DFT results

r²SCAN+D3(BJ) predicts that a nanosheet of silicon monotelluride (Cmc21, No. 36) (3-layer) has a valence band maximum below the vacuum level of 4.65 eV.

HLE17 gives the (100) facet of Ga5PSb4 (Imm2, No. 44) (8.5-Å-thick slab) a valence band maximum below the vacuum level of 5.83 eV.

WC predicts that the (11-20) facet of InAl4P3Sb2 (R3m, No. 160) (6.2-Å-thick slab) has a valence band maximum below the vacuum level of 5.01 eV.

r²SCAN+rVV10 gives the (110) facet of Fr2NaAlCl6 (Fm-3m, No. 225) (14.6-Å-thick slab) a valence band maximum below the vacuum level of 6.79 eV.

HLE16 predicts that the (0001) facet of bismuth trifluoride (P-3c1, No. 165) (10.7-Å-thick slab) has a valence band maximum below the vacuum level of 10.34 eV.

DFT (LDA) gives the (0001) facet of magnesium orthovanadate (R-3m, No. 166) (4.6-Å-thick slab) a valence band maximum below the vacuum level of 4.32 eV.

DFT-r2SCAN gives the (100) facet of theta-alumina (11.5-Å-thick slab) a valence band maximum below the vacuum level of 7.22 eV.

r²SCAN+D3(BJ) predicts that the (010) facet of copper germanate (P21/c, No. 14) (6.8-Å-thick slab) has a valence band maximum below the vacuum level of 7.03 eV.

DFT-HSE06 predicts that the (100) facet of Pb2CdS3 (Imm2, No. 44) (4.2-Å-thick slab) has a valence band maximum below the vacuum level of 5.57 eV.

HSE12s predicts that the (010) facet of In2AlP3 (Cmc21, No. 36) (10.5-Å-thick slab) has a valence band maximum below the vacuum level of 5.53 eV.

DFT-HSE06 gives the (100) facet of YNbN2 (Pnma, No. 62) (5.6-Å-thick slab) (remark: doubtful: this k-mesh is coarse for a metal) a valence band maximum below the vacuum level of 3.77 eV.

DFT-r2SCAN gives a nanosheet of HgPtCl6 (C2/m, No. 12) (1-layer) a valence band maximum below the vacuum level of 6.90 eV.